First-principles data

Ag3AsS3 (R3c) by DFT-r2SCAN → electronic contribution to the dielectric constant from r2SCAN 7.96; vs measured: electronic permittivity 7.45 (proustite, in the basal plane, 295 K)
MoSeS (P-3m1) by DFT-r2SCAN → electronic contribution to the dielectric constant from r2SCAN 12.39
lithium tantalum nitride (LiTaN2) (R-3m) by DFT-r2SCAN → electronic contribution to the dielectric constant from r2SCAN 8.53
Ba2LuH3O2 (Cccm) by DFT-r2SCAN → electronic contribution to the dielectric constant from r2SCAN 4.10